Calculated properties

| Crystal | Symmetry | Functional | Electronic DOS in a window of about ±0.2 eV centered on the Fermi energy [states/eV per atom] |
|---|---|---|---|
| Ir₂AgRu₄ | No. 44 | LDA | 0.993 |
| Ag₄In₃Sn₃ | No. 156 | LDA | 0.352 |